PBE run on wurtzite SiGe in No. 186 finished: cell volume per atom = 22.1 Å3/atom
HSE06@PBE run on SnSe₂ (tin diselenide), freestanding sheet, uniaxial ΔL/L0 = +1.2% along the in-plane direction orthogonal to a shortest lattice vector finished: IP = 6.51 eV
PBEsol run on InGaAl₂Se₆ in No. 164 finished: cell volume per atom = 23.5 Å3/atom
WC run on RbGaCuAs₂ in No. 115, 6 GPa (remark: doubtful) finished: DOS within ~0.2 eV of EF = 0.195 states/eV per atom
PBE run on Mg₅Zn₂O₇ in No. 139, -1.2% axial strain in the [001] direction finished: hole effective mass (harmonic mean over directions) = 0.887 m_0, strain energy = 0.971 meV atom⁻¹, uniaxial stress (+ tensile, − compressive) = -2.518 GPa
rSCAN run on ScAlN₂ in No. 123 finished: cell volume per atom = 10.0 Å3/atom
GFN1-xTB (tight binding) run on Al₂PAs in No. 156, +3.6% [0001]/[11̄00] shear strain finished: strain energy = 2.266 meV atom⁻¹, shearing stress = 0.934 GPa
PET-OMAD-S (machine-learned potential) run on Ga2CS in P3m1, +3% biaxial strain in the (0001) plane, other dimensions held finished: min. optical phonon freq. at Γ (imag. as negative) = 102.9 cm^-1
PBE0@PBE run on SrCaO₂ in No. 62 finished: calculated VBM–CBM gap = 5.50 eV
revPBE run on ZrWTi₂C₄ in No. 166, biaxial ε∥ = +1.5%, (0001) plane finished: calculated VBM–CBM gap = 0.00 eV
PBE run on Mn₂NiAuAs₂ in No. 160 finished: net magnetic moment μ = 1.50 Bohr magnetons per atom
PBE run on γ-MoC in P-6m2 finished: formation energy = -0.19 eV atom⁻¹; vs experiment: formation enthalpy -8.4 kJ/mol (simple hexagonal, 298 K)